Compound; Symmetry; System; Method; Remark; Result
NaGeH; P21/m; -; DFT-PBEsol; -; volume 17.3 Å³ per atom
MgAl2HfO6; No. 146; in the MgGa2HfO6 lattice; hybrid DFT (HSE06); -; theoretical band gap 6.62 eV
CsLiHgS2; I-4m2; -; PET-MAD-S 1.6 (machine-learned potential); without LO-TO splitting; highest zone-center phonon 287 cm⁻¹
ordered Sn0.5Si0.5O2; No. 47; -; rigid-ion Morse (force field); without LO-TO splitting; highest zone-center phonon 989 cm⁻¹